Computed values

- reaction Ru(Me-amd)2(CO)2* → Ru(CH3NC(CH3)NCH2)(Me-amd)(CO)2* + H* on Ru(10-15) precovered with 5.9 Si per nm², 1.69 nm² cell, Me-amd: N,N'-dimethylacetamidinate: harmonic transition-state theory on RPBE//rev-vdW-DF2 (remark: an adsorbed state may be short-lived; may be too fast, as any rise to the separated fragments isn't counted; the reactant is unbound in this method, so this means little) log10 k_fwd (s⁻¹) at 200 °C 7.0, log10 k_fwd (s⁻¹) at 300 °C 8.2, log10 k_fwd (s⁻¹) at 400 °C 9.0
- reaction Rh(cod)(Cp)* → Rh(Cp)* + cod* on Rh(211) precovered with 7.3 CO per nm², 1.78 nm² cell, cod: 1,5-cyclooctadiene: harmonic transition-state theory on optB88-vdW//rev-vdW-DF2 (remark: the same calculation in rev-vdW-DF2 missed its lab check on clean surfaces' barriers; an adsorbate's ring lies on the surface, and has nearly left its metal; the barrier may be far too high, as the path may not begin at the reactant's lowest pose; DFT didn't follow the whole path; may be too fast, as any rise to the separated fragments isn't counted) log10 k_fwd (s⁻¹) at 200 °C 1.7, log10 k_fwd (s⁻¹) at 300 °C 3.7, log10 k_fwd (s⁻¹) at 400 °C 5.1